PBEsol on rescaled r2SCAN geometries run on Al (space group Fm-3m), cleavage on the (210) plane, cut between atomic planes 0.89 Å apart (remark: not checked against measurements) finished: work of cleavage into two relaxed (1×1) surfaces = 2.41 J/m^2, unrelaxed work of separation (both surfaces combined) = 2.47 J/m^2, critical stress σc for rigid cleavage, estimated at the r²SCAN peak-stress opening = 12.6 GPa
r2SCAN+rVV10 on r2SCAN geometries run on ruthenium (space group P63/mmc), cleavage along a (0001) plane doped with Sc at Ru sites, Sc areal density 3.95 nm⁻², i.e. 1 per 4 in-plane primitive cells, uncharged cell, interlayer spacing 2.13 Å at the cut (remark: not checked against measurements) finished: ideal work of separation to form two relaxed surfaces = 5.73 J/m^2
r2SCAN+rVV10 on rescaled PBEsol geometries run on cobalt (space group P63/mmc), cleavage along a (0001) plane doped with Be at Co sites, Be areal density 4.78 nm⁻², i.e. 1 per 4 in-plane primitive cells, uncharged cell, interlayer spacing 1.98 Å at the cut (remark: not checked against measurements) finished: ideal work of separation to form two relaxed surfaces = 4.96 J/m^2
DFT-r2SCAN run on copper (space group Fm-3m), cleavage along a (111) plane doped with Os at Cu sites, Os areal density 4.52 nm⁻², i.e. 1 per 4 in-plane primitive cells, uncharged cell, interlayer spacing 2.06 Å at the cut (remark: not checked against measurements) finished: ideal work of separation to form two relaxed surfaces = 3.50 J/m^2
optB88-vdW on rescaled r2SCAN+rVV10 geometries run on carbon (space group P63/mmc), cleavage along the (0001) plane, graphite-like lattice, initial interplanar distance 3.33 Å across the cleavage plane (remark: not checked against measurements) finished: work of cleavage into two relaxed (1×1) surfaces = 0.450 J/m^2, unrelaxed work of separation (both surfaces combined) = 0.450 J/m^2, peak traction for rigid separation, estimated at the r2SCAN+rVV10 peak opening = 2.42 GPa
DFT-r2SCAN run on molybdenum (space group Im-3m), (100) cleavage with H occupying interstitial sites on the fracture plane, H coverage of the plane 20.14 atoms nm⁻² or 2 per primitive 1×1 cell, no net cell charge, cleavage through a 1.58 Å interlayer gap (remark: not checked against measurements; may depend on the slab's thickness; r2SCAN probably overstates the clean faces' magnetism) finished: ideal work of separation to form two relaxed surfaces = 3.86 J/m^2